DFT results

We ran r2SCAN ΔSCF on r2SCAN+rVV10 geometries on a surface Ru atom (bonded to 6 Al and 4 Ru, and to 2 Cl of the adsorbate; 0.2 Å above the adsorbate-free surface's top heavy atom) beside reacted InCl3 (split into ClIn (on Ru) and 2 × Cl (on Al and Ru)) on clean RuAl(110) (adsorption density 1.00 nm⁻²) (remark: its lab check passed, but had no case like this; its calibration, in a metal, may not carry over; other products may be lower) and found that its Ru 3d5/2 binding energy (referenced to the Fermi level, calibrated to one measured line) is 278.87 eV.
When a surface Ru atom (bonded to 9 Ru, and to N of the adsorbate; 1.2 Å below the adsorbate-free surface's top heavy atom) beside intact adsorbed NH2 on Ru(0001)-p(2×2)-O (θ = 1/4, hcp sites) (adsorption density 0.99 nm⁻²) is calculated with PBEsol ΔSCF on r2SCAN+rVV10 geometries, the Ru 3d5/2 binding energy (referenced to the Fermi level, calibrated to one measured line) is 279.78 eV and the Ru 3d5/2 CLS relative to the substrate component is -0.21 eV.